orthorhombic Cs₄BaCaCl₄IBr₃ in Amm2 was studied in DFT (PBEsol) (remark: doubtful: the cell and its end members may not have kept one structure), where its E_mix (ref. Cs₄Ca₂Cl₄IBr₃ and Cs₄Ba₂Cl₄IBr₃, both Amm2) equals -3.065 meV per atom.